DFT results

r2SCAN+rVV10 predicts that a one-monolayer-thick NbOI₂ nanosheet adopting the NbOI₂ structure type (at +4% strain along the metal-oxygen chain axis with the other axis held, uniform polarization reversal at fixed lattice, s is the path length over all atoms) (remark: not checked against measurements) has a polar displacement of the metal sublattice along the M–O chain axis at s = 0.08 Å of 0.24 angstrom, a polar displacement of the metal sublattice along the M–O chain axis at s = 0.17 Å of 0.18 angstrom, a polar displacement of the metal sublattice along the M–O chain axis at s = 0.26 Å of 0.12 angstrom, a polar displacement of the metal sublattice along the M–O chain axis at s = 0.4 Å of 0.03 angstrom and a polar displacement of the metal sublattice along the M–O chain axis at s = 0.51 Å of 0.00 angstrom.